DFT results

formula & space group & case & method & remark & result \\
\hline
monoclinic Ba1 Cl2 H2 O7 & C2/c, no. 15 & phosphorus on the oxygen site (site 4 of 4), 1 in 14 & r²SCAN & - & theoretical E$_{LUMO}$ − E$_{HOMO}$ 1.232 eV \\
CrF5 & Pbcm & O substituting for F (site 3 of 4), 1 in 20 & B1WC & - & theoretical E$_{LUMO}$ − E$_{HOMO}$ 2.337 eV; total magnetic moment per cell 3 Bohr magnetons; maximum spin magnetic moment on a single atom 0.984 Bohr magnetons \\
alpha-La$_2$W$_2$O$_9$ & - & yttrium on the tungsten site (6-fold site), 1 in 4 & r²SCAN & - & theoretical E$_{LUMO}$ − E$_{HOMO}$ 1.120 eV \\
orthorhombic Au1 Bi1 K1 Rb1 & Ama2, no. 40 & tin on the bismuth site, 1 in 8 & DD-RSH-CAM & - & theoretical E$_{LUMO}$ − E$_{HOMO}$ 0.732 eV; total magnetic moment per cell 1 Bohr magnetons; maximum spin magnetic moment on a single atom 0.239 Bohr magnetons \\
triclinic Cd3 Cl8 K3 O1 & P1, no. 1 & close pair & DD-r2SCANH & - & theoretical E$_{LUMO}$ − E$_{HOMO}$ 3.797 eV; total magnetic moment per cell 2 Bohr magnetons; maximum spin magnetic moment on a single atom 1.016 Bohr magnetons \\
Pt4 S2 Se3 Te3 & - & bromine on the tellurium site (site 1 of 3) in a sheet, 1 in 6 & rev-vdW-DF2 & - & theoretical E$_{LUMO}$ − E$_{HOMO}$ 0.000 eV \\
monoclinic As1 P1 Ru1 & P2/m, no. 10 & sulfur on the phosphorus site, 25% S & r²SCAN & - & theoretical E$_{LUMO}$ − E$_{HOMO}$ 0.000 eV \\
Cd2Hg4Se3Te3 & Cm & neutral Se-on-Te antisite (next to 1 Cd and 3 Hg), 36-atom cell & GGA-PBEsol & - & theoretical E$_{LUMO}$ − E$_{HOMO}$ 0.019 eV \\
trigonal Ge1 Si5 Sn2 & P3m1, no. 156 & neutral silicon antisite on the germanium site (site 2 of 2), 64-atom cell & DFT-LDA & - & theoretical E$_{LUMO}$ − E$_{HOMO}$ 0.000 eV \\
tetragonal As1 Cu1 Ga2 Se2 & I$\bar{4}$m2, no. 119 & bismuth on the selenium site, 1 in 10 & mBEEF & - & theoretical E$_{LUMO}$ − E$_{HOMO}$ 0.000 eV \\
SnGe3Si3 & Cm & P substituting for Si (site 5 of 6), 1 in 18 & HSE & - & theoretical E$_{LUMO}$ − E$_{HOMO}$ 0.000 eV \\
monoclinic O3 S1 & P2$_1$/c, no. 14 & iron on the sulfur site, 1 in 8 & HISS & - & theoretical E$_{LUMO}$ − E$_{HOMO}$ 4.036 eV; total magnetic moment per cell 2 Bohr magnetons; maximum spin magnetic moment on a single atom 0.795 Bohr magnetons \\
β-As$_2$Te$_3$ & - & palladium on the tellurium site (3-fold site), 1 in 21 & GGA-PBEsol & - & theoretical E$_{LUMO}$ − E$_{HOMO}$ 0.000 eV \\
rhombohedral Ga6 N5 P1 & R3, no. 146 & neutral vacant gallium site (site 1 of 4), 24-atom cell & r2SCAN+D3(BJ)-ATM & - & theoretical E$_{LUMO}$ − E$_{HOMO}$ 0.000 eV \\
As2SSe2 & P-1 & Sn substituting for As (next to 3 Se), 1 in 12 & rVV10 & - & theoretical E$_{LUMO}$ − E$_{HOMO}$ 0.000 eV \\
BeCN2 & I-42d & Sb substituting for Be, 1 in 12 & HSE & - & theoretical E$_{LUMO}$ − E$_{HOMO}$ 1.958 eV; total magnetic moment per cell 1 Bohr magnetons; maximum spin magnetic moment on a single atom 0.565 Bohr magnetons \\
Ga4Al4NP7 & P1 & Pb substituting for Ga (site 3 of 4), 1 in 8 & HSE & - & theoretical E$_{LUMO}$ − E$_{HOMO}$ 0.000 eV \\
Sc5Al3N8 & Pmmm & C substituting for N (site 5 of 5), 12.5% C & MVS & - & theoretical E$_{LUMO}$ − E$_{HOMO}$ 0.000 eV \\
Cu3Nb2O8 & P-1 & Ca substituting for Cu (site 1 of 2), 1 in 6 & HSE & not the ground state & theoretical E$_{LUMO}$ − E$_{HOMO}$ 2.969 eV; total magnetic moment per cell 5 Bohr magnetons; maximum spin magnetic moment on a single atom 0.769 Bohr magnetons \\
In4Ga3AlSb8 & Pm & neutral Sb vacancy (site 2 of 8), 32-atom cell & r²SCAN & - & theoretical E$_{LUMO}$ − E$_{HOMO}$ 0.000 eV \\
rhombohedral Ba3 Ni1 O4 & R$\bar{3}$c, no. 167 & rubidium on the barium site, 1 in 12 & HSE & - & theoretical E$_{LUMO}$ − E$_{HOMO}$ 0.878 eV; total magnetic moment per cell 9 Bohr magnetons; maximum spin magnetic moment on a single atom 1.843 Bohr magnetons \\
kesterite Cu$_2$ZnGeTe$_4$ & - & calcium on the copper site (site 2 of 2), 1 in 8 & GGA-PBEsol & - & theoretical E$_{LUMO}$ − E$_{HOMO}$ 0.000 eV; theoretical largest gap near E$_F$ 0.367 eV \\
A-site-ordered perovskite CaCu$_3$Mn$_4$O$_{12}$ & - & bismuth on the manganese site, 1 in 8 & WC & - & theoretical E$_{LUMO}$ − E$_{HOMO}$ 0.000 eV \\
monoclinic Ca1 Cl6 Cs1 Mn1 & C2, no. 5 & oxygen on the chlorine site (site 1 of 3), 1 in 18 & GGA-PBEsol & - & theoretical E$_{LUMO}$ − E$_{HOMO}$ 0.399 eV \\
trigonal Ba2 Sr7 & P$\bar{3}$1m, no. 162 & - & HSE & doubtful & theoretical E$_{LUMO}$ − E$_{HOMO}$ 0.017 eV \\
Se2 Te2 Ti1 Zr1 & - & neutral titanium antisite on the tellurium site in a sheet, 36-atom cell & GGA-PBEsol & - & theoretical E$_{LUMO}$ − E$_{HOMO}$ 0.000 eV \\
orthorhombic As1 F6 H2 Li1 O1 & Imma, no. 74 & neutral vacant hydrogen site, 44-atom cell & DD-RSH-CAM & - & theoretical E$_{LUMO}$ − E$_{HOMO}$ 10.44 eV; total magnetic moment per cell 1 Bohr magnetons \\
hexagonal In1 La1 Sr1 & P6$_3$/mmc, no. 194 & - & HSE & - & theoretical E$_{LUMO}$ − E$_{HOMO}$ 0.000 eV \\
monoclinic Bi1 La1 O4 & P2$_1$/c, no. 14 & - & r2SCANh & - & theoretical E$_{LUMO}$ − E$_{HOMO}$ 2.188 eV \\
monoclinic Ag2 Ge1 Hg1 S2 Se2 & C2, no. 5 & neutral selenium antisite on the sulfur site, 32-atom cell & DFT-LDA & - & theoretical E$_{LUMO}$ − E$_{HOMO}$ 0.092 eV \\
Cu2MoO5 & C2/m & - & HSE & - & theoretical E$_{LUMO}$ − E$_{HOMO}$ 2.824 eV; maximum spin magnetic moment on a single atom 0.747 Bohr magnetons \\
CdSnPSb & P1 & Bi substituting for Sn, 1 in 10 & vdW-DF-cx & - & theoretical E$_{LUMO}$ − E$_{HOMO}$ 0.000 eV \\